First-principles data

Compound  Symmetry  Case  Theory  Remark  Result  experimental value
Sr$_{2}$MgGa$_{3}$Al$_{4}$  C222  -  HSE12s  -  density of states within about 0.4 eV of the Fermi level 0.228 states/eV per atom  -
Ti$_{3}$InN$_{2}$  P6$_{3}$/mmc  neutral Ti self-interstitial ($\mathrm{Ti_{i}}$), 48-atom supercell  OFR2  -  density of states within about 0.4 eV of the Fermi level 0.532 states/eV per atom  -
Cu2Sb-type MnAlGe  P4/nmm  -  r2SCAN  -  density of states within about 0.4 eV of the Fermi level 0.350 states/eV per atom; spin polarisation near the Fermi level 30.84 %; largest spin moment on one atom 2.591 μB  ordered moment 1.7 μB (Cu2Sb type, for Mn, M(I) site)
MnP-type nickel germanide  -  -  HSE06  -  density of states within about 0.4 eV of the Fermi level 0.226 states/eV per atom  -
Ba2Pt6BGe  R-3m  O substituting for B, 1 in 4  PBEsol  -  density of states within about 0.4 eV of the Fermi level 0.339 states/eV per atom  -
BaIr$_{2}$Ga$_{3}$  Cmcm  In-for-Ga substitution (InGa) (6-fold site), 1-in-12 replacement  MS-B86bl  -  density of states within about 0.4 eV of the Fermi level 0.425 states/eV per atom  -
Ir3PtCu4  C2/m  -  rVV10  -  density of states within about 0.4 eV of the Fermi level 1.112 states/eV per atom  -
YbPt$_{2}$B  P6$_{2}$22  neutral B vacancy defect (VB), 36-atom supercell  r2SCAN+SOC  doubtful: the average over energy may be far from the value at the Fermi level itself, and can even change the other way  density of states within about 0.4 eV of the Fermi level 2.849 states/eV per atom  -
MgAl$_{11}$N$_{8}$As$_{4}$  Cm  near configuration  r2SCAN  -  density of states within about 0.4 eV of the Fermi level 0.081 states/eV per atom; interaction energy of the pair (negative for attraction) 1.020 eV  -
MoNi2Si2  P4/mbm  Sb substituting for Si, 1 in 12  r2SCAN  -  density of states within about 0.4 eV of the Fermi level 0.274 states/eV per atom  -
A15 tungsten  -  substitutional Mn (MnW) (12-fold site), 1-in-32 replacement  r2SCAN  -  density of states within about 0.4 eV of the Fermi level 0.412 states/eV per atom; spin polarisation near the Fermi level 7.22 %; net spin moment of the cell 1.75 μB; largest spin moment on one atom 2.510 μB  -
Ba$_{3}$Au$_{2}$Ge$_{4}$  C2/m  -  OFR2  -  density of states within about 0.4 eV of the Fermi level 0.496 states/eV per atom  -
Ir$_{3}$CuAl$_{4}$  P4/mmm  -  SOGGA  -  density of states within about 0.4 eV of the Fermi level 0.209 states/eV per atom  -
SrMgAuAg  R3m  -  OFR2  -  density of states within about 0.4 eV of the Fermi level 0.439 states/eV per atom  -
ε-titanium monoxide  -  -  LDA  -  density of states within about 0.4 eV of the Fermi level 0.281 states/eV per atom  -
LaAg2Al2  I4/mmm  Pb substituting for Ag, 1 in 10  r2SCAN  -  density of states within about 0.4 eV of the Fermi level 0.490 states/eV per atom  -